Simulation summary

crystal	space group	theory	energy of formation [eV/atom]	measured
ZnBaRaN2	C2/m	r2SCAN+rVV10	-0.36	-
AlNaBr4	Cmcm	r2SCAN+rVV10	-1.43	-
InZr5Sb2	I4/mcm	r2SCAN+rVV10	-0.71	-
Ta2BaO6	P-31m	DFT (r2SCAN)	-3.27	-
ZrP3	Pnma	DFT (r2SCAN)	-0.62	-
ScAsS	P4/nmm	DFT (r2SCAN)	-1.51	-
In2Te	P-3m1	r2SCAN+rVV10	-0.21	In2Te (phase not stated): formation enthalpy -19 kcal/mol (298 K)
ThLaC2	R-3m	DFT (r2SCAN)	-0.12	-
TcSc2Li	P4/mmm	DFT (PBEsol)	-0.12	-
Bi2PbLi	P4/mmm	DFT (r2SCAN)	-0.14	-
AlHf2	I4/mcm	r2SCAN+rVV10	-0.31	-
CdPt5P	P4/mmm	DFT (r2SCAN)	-0.41	-
MgLiCl3	R3c	DFT (r2SCAN)	-2.11	-
anti-CdI2-type Ti2O	-	DFT (r2SCAN)	-1.98	-
Ca2PCl	R-3m	r2SCAN+rVV10	-1.96	-
Cd2CaN2	P-3m1	DFT (r2SCAN)	-0.16	-
Bi2TeI	R-3m	rev-vdW-DF2	-0.26	-
CdBi2S4	C2/m	DFT (r2SCAN)	-0.53	-
LiBePO4	Pna21	r2SCAN+rVV10	-2.73	-
ZrY2O5	P-1	DFT-LDA	-3.89	-
LiMg4BiSb2	R-3m	DFT (r2SCAN)	-0.50	-
ZrAuAl	F-43m	DFT (r2SCAN)	-0.66	-
RhSr2LiH6	P4/mmm	DFT (PBEsol)	-0.60	-
anti-CdI2-type Ag2O	-	DFT (r2SCAN)	-0.04	Ag2O (Pn-3m): formation enthalpy -31.05 kJ/mol (298.15 K)
In5IrLa	P4/mmm	DFT (r2SCAN)	-0.53	-
CaTeI	P4/nmm	r2SCAN+rVV10	-1.44	-
CaPI	P21/m	rev-vdW-DF2	-1.21	-
KSnF3	Imm2	DFT (r2SCAN)	-2.62	-
CoNiLi2O4	P2/c	r2SCAN+U	-1.60	-
Li5Na3Si2O8	C2/c	DFT (r2SCAN)	-2.46	-
AgCsCl2	I-4m2	r2SCAN+rVV10	-1.49	-
1T-TiLiS2	-	vdW-DF3-opt2	-1.55	-